Computed values

α-cristobalite SiO2(101) with 4.9 single silanols per nm², reaction Ga-O-H* + SiCl4 → Ga-O-SiCl3* + HCl (next cycle's ligand exchange; following O-H* + GaMe3 → O-GaMe2* + CH4 and then O-GaMe2* + H2O → O-GaMe(OH)* + CH4 and then O-GaMe(OH)* + H2O → O-Ga(OH)2* + CH4; the grafted Ga is bonded to one O and one OH of the surface), 1.63 nm² cell | r²SCAN+rVV10 (remark: the saddle covers only part of the step; the starting surface has a lower form; charges from the smooth valence density) | Bader charge on the reacting O atom in the transition state: -1.33 e | Bader charge on the reacting H atom in the transition state: 0.66 e | Bader charge on the reacting Si atom in the transition state: 2.88 e | Bader charge on the reacting Cl atom in the transition state: -0.71 e